monoclinic K$_{2}$Tl$_{4}$(CO$_{3}$)$_{3}$ (Cm), gap: HSE06, wavelength: 589, thickness: 500 by an independent-particle absorption spectrum (r²SCAN, shifted to HSE06's gap) → calculated absorption onset offset E$_{onset}$ − E$_{g}$ 0.14 eV, polarization-dependent absorption edge shift 0.12 eV, abs. coeff. (589 nm) 0.00 per μm, theoretical maximum solar cell efficiency for a film 500 nm thick 0.0 %, refractive index at 589 nm 1.91, birefringence at a wavelength of 589 nm 0.196
orthorhombic TiGeTe$_{2}$Se (Pnma), gap: HSE06, wavelength: 589, thickness: 500 by an independent-particle absorption spectrum (r²SCAN+D4, shifted to HSE06's gap) → calculated absorption onset offset E$_{onset}$ − E$_{g}$ 0.08 eV, polarization-dependent absorption edge shift 0.04 eV, abs. coeff. (589 nm) 31.49 per μm, theoretical maximum solar cell efficiency for a film 500 nm thick 11.2 %, refractive index at 589 nm 3.08, birefringence at a wavelength of 589 nm 0.538
BiO2 (C2/c), gap: HSE06, wavelength: 589, thickness: 500 by an independent-particle absorption spectrum (r²SCAN, shifted to HSE06's gap) → calculated absorption onset offset E$_{onset}$ − E$_{g}$ 0.22 eV, polarization-dependent absorption edge shift 0.40 eV, abs. coeff. (589 nm) 0.00 per μm, theoretical maximum solar cell efficiency for a film 500 nm thick 15.3 %, refractive index at 589 nm 2.76, birefringence at a wavelength of 589 nm 0.189
tetragonal Pb$_{3}$O$_{4}$, gap: HSE06, wavelength: 589, thickness: 500 by an independent-particle absorption spectrum (r²SCAN, shifted to HSE06's gap) → calculated absorption onset offset E$_{onset}$ − E$_{g}$ 0.09 eV, refractive index at 589 nm 2.47, birefringence at a wavelength of 589 nm 0.105; vs observed: refractive index 2.5, size of the birefringence 0.01 (tetragonal, at 589 nm)
rhombohedral Tl$_{2}$Y$_{2}$SnS$_{5}$ (R3m), gap: HSE06, wavelength: 589, thickness: 500 by an independent-particle absorption spectrum (r²SCAN+rVV10, shifted to HSE06's gap) → calculated absorption onset offset E$_{onset}$ − E$_{g}$ 0.71 eV, polarization-dependent absorption edge shift 0.18 eV, abs. coeff. (589 nm) 2.71 per μm, theoretical maximum solar cell efficiency for a film 500 nm thick 11.4 %, refractive index at 589 nm 3.15, birefringence at a wavelength of 589 nm 0.240
tetragonal ZnSO$_{4}$ (I$\bar{4}$), gap: HSE06, wavelength: 589, thickness: 500 by an independent-particle absorption spectrum (r²SCAN, shifted to HSE06's gap) → calculated absorption onset offset E$_{onset}$ − E$_{g}$ 0.72 eV, refractive index at 589 nm 1.55, birefringence at a wavelength of 589 nm 0.009; vs observed: ZnSO4 (zinkosite, Pnma): refractive index 1.669 (at 589 nm)
monoclinic KTl$_{2}$BSe$_{3}$ (P2$_{1}$/m), gap: HSE06, wavelength: 589, thickness: 500 by an independent-particle absorption spectrum (r²SCAN, shifted to HSE06's gap) → calculated absorption onset offset E$_{onset}$ − E$_{g}$ 0.35 eV, refractive index at 589 nm 3.01, birefringence at a wavelength of 589 nm 0.736
orthorhombic YMnO$_{3}$, gap: HSE06, wavelength: 589, thickness: 500 by an independent-particle absorption spectrum (r²SCAN+U, shifted to HSE06's gap) → calculated absorption onset offset E$_{onset}$ − E$_{g}$ 0.77 eV, refractive index at 589 nm 2.38, birefringence at a wavelength of 589 nm 0.215; vs observed: YMnO3 (hexagonal, P63cm): refractive index 4 (far infrared, 15 to 50 cm-1, far-infrared transmission)
orthorhombic HfTi$_{2}$N$_{3}$Br$_{3}$ (Pmmn), gap: HSE06, wavelength: 589, thickness: 500 by an independent-particle absorption spectrum (r²SCAN+D3, shifted to HSE06's gap) → calculated absorption onset offset E$_{onset}$ − E$_{g}$ 0.04 eV, polarization-dependent absorption edge shift 1.79 eV, abs. coeff. (589 nm) 4.95 per μm, theoretical maximum solar cell efficiency for a film 500 nm thick 28.8 %
rhombohedral ordered Cs$_{0.5}$Rb$_{0.5}$H (R$\bar{3}$m), gap: HSE06, wavelength: 589, thickness: 500 by an independent-particle absorption spectrum (r²SCAN+rVV10, shifted to HSE06's gap) → calculated absorption onset offset E$_{onset}$ − E$_{g}$ 0.05 eV, refractive index at 589 nm 1.72, birefringence at a wavelength of 589 nm 0.002
cubic V$_{2}$SiO$_{4}$ (Fd$\bar{3}$m), gap: HSE06, wavelength: 589, thickness: 500 by an independent-particle absorption spectrum (r²SCAN+U, shifted to HSE06's gap) → calculated absorption onset offset E$_{onset}$ − E$_{g}$ 0.03 eV, refractive index at 589 nm 2.13, birefringence at a wavelength of 589 nm 0.022
tetragonal ordered Na$_{0.5}$Li$_{0.5}$BeAs (P4/nmm), gap: HSE06, wavelength: 589, thickness: 500 by an independent-particle absorption spectrum (r²SCAN+rVV10, shifted to HSE06's gap) → calculated absorption onset offset E$_{onset}$ − E$_{g}$ 0.88 eV, polarization-dependent absorption edge shift 0.12 eV, abs. coeff. (589 nm) 0.19 per μm, theoretical maximum solar cell efficiency for a film 500 nm thick 9.6 %
trigonal Na$_{2}$SrSe$_{2}$ (P$\bar{3}$m1), gap: G0W0, wavelength: 589, thickness: 500 by an independent-particle absorption spectrum (r²SCAN+rVV10, shifted to G0W0's gap) → calculated absorption onset offset E$_{onset}$ − E$_{g}$ 0.01 eV, refractive index at 589 nm 2.01, birefringence at a wavelength of 589 nm 0.005
orthorhombic PbLuCuS$_{3}$ (Cmcm), gap: HSE06, wavelength: 589, thickness: 500 by an independent-particle absorption spectrum (r²SCAN+rVV10, shifted to HSE06's gap) → calculated absorption onset offset E$_{onset}$ − E$_{g}$ 0.41 eV, refractive index at 589 nm 3.16, birefringence at a wavelength of 589 nm 0.110
beta-Mn$_{2}$V$_{2}$O$_{7}$ (C2/m), gap: HSE06, wavelength: 589, thickness: 500 by an independent-particle absorption spectrum (r²SCAN+U, shifted to HSE06's gap) → calculated absorption onset offset E$_{onset}$ − E$_{g}$ 0.07 eV, polarization-dependent absorption edge shift 0.05 eV, abs. coeff. (589 nm) 0.00 per μm, theoretical maximum solar cell efficiency for a film 500 nm thick 17.2 %, refractive index at 589 nm 2.76, birefringence at a wavelength of 589 nm 0.430
monoclinic Cs$_{3}$PO$_{3}$S (P2$_{1}$/m), gap: HSE06, wavelength: 589, thickness: 500 by an independent-particle absorption spectrum (r²SCAN, shifted to HSE06's gap) → calculated absorption onset offset E$_{onset}$ − E$_{g}$ 0.24 eV, refractive index at 589 nm 1.78, birefringence at a wavelength of 589 nm 0.062
tetragonal LiVO$_{2}$ (I4$_{1}$/amd), gap: HSE06, wavelength: 589, thickness: 500 by an independent-particle absorption spectrum (r²SCAN+U, shifted to HSE06's gap) → calculated absorption onset offset E$_{onset}$ − E$_{g}$ 0.18 eV, refractive index at 589 nm 2.30, birefringence at a wavelength of 589 nm 0.221
Ca3In2As4 (Pnnm), gap: G0W0, wavelength: 589, thickness: 500 by an independent-particle absorption spectrum (r²SCAN, shifted to G0W0's gap) → calculated absorption onset offset E$_{onset}$ − E$_{g}$ 0.16 eV, refractive index at 589 nm 3.52, birefringence at a wavelength of 589 nm 0.256
triclinic Na$_{3}$Mn$_{2}$O$_{5}$ (P$\bar{1}$), gap: HSE06, wavelength: 589, thickness: 500 by an independent-particle absorption spectrum (r²SCAN+U, shifted to HSE06's gap) → calculated absorption onset offset E$_{onset}$ − E$_{g}$ 0.49 eV, polarization-dependent absorption edge shift 0.20 eV, abs. coeff. (589 nm) 0.00 per μm, theoretical maximum solar cell efficiency for a film 500 nm thick 9.3 %, refractive index at 589 nm 2.30, birefringence at a wavelength of 589 nm 0.196
rhombohedral Cs$_{2}$NaInH$_{6}$ (R$\bar{3}$m), gap: G0W0, wavelength: 589, thickness: 500 by an independent-particle absorption spectrum (r²SCAN, shifted to G0W0's gap) → calculated absorption onset offset E$_{onset}$ − E$_{g}$ 1.32 eV, refractive index at 589 nm 1.82, birefringence at a wavelength of 589 nm 0.003
orthorhombic LuCuS$_{2}$ (Pnma), gap: HSE06, wavelength: 589, thickness: 500 by an independent-particle absorption spectrum (r²SCAN+rVV10, shifted to HSE06's gap) → calculated absorption onset offset E$_{onset}$ − E$_{g}$ 0.36 eV, polarization-dependent absorption edge shift 0.12 eV, abs. coeff. (589 nm) 0.00 per μm, theoretical maximum solar cell efficiency for a film 500 nm thick 3.8 %, refractive index at 589 nm 2.81, birefringence at a wavelength of 589 nm 0.169
LuAlO3 (Pnma), gap: G0W0, wavelength: 589, thickness: 500 by an independent-particle absorption spectrum (r²SCAN, shifted to G0W0's gap) → calculated absorption onset offset E$_{onset}$ − E$_{g}$ 0.04 eV, refractive index at 589 nm 1.89, birefringence at a wavelength of 589 nm 0.029; vs observed: refractive index 1.94 (298 K, Ce-activated)
orthorhombic LiLaB$_{2}$O$_{5}$ (C222$_{1}$), gap: HSE06, wavelength: 589, thickness: 500 by an independent-particle absorption spectrum (r²SCAN, shifted to HSE06's gap) → calculated absorption onset offset E$_{onset}$ − E$_{g}$ 0.24 eV, polarization-dependent absorption edge shift 0.13 eV, abs. coeff. (589 nm) 0.00 per μm, theoretical maximum solar cell efficiency for a film 500 nm thick 0.0 %, Abbe number 64.2
orthorhombic RbNa$_{2}$BO$_{3}$ (Pmmn), gap: G0W0, wavelength: 589, thickness: 500 by an independent-particle absorption spectrum (r²SCAN, shifted to G0W0's gap) → calculated absorption onset offset E$_{onset}$ − E$_{g}$ 0.99 eV, refractive index at 589 nm 1.53, birefringence at a wavelength of 589 nm 0.034